TaWSi$_{4}$ (P4/mmm) | r²SCAN | mass density 9.48 g/cc | energy above the convex hull of competing phases 39 meV/atom | cohesive energy 6.11 eV/atom | density of states at the Fermi level 0.18 per eV per atom
Sr$_{2}$Pb$_{5}$Cu$_{2}$S$_{8}$ (Cccm) | r²SCAN | mass density 6.26 g/cc | energy above the convex hull of competing phases 46 meV/atom | cohesive energy 3.85 eV/atom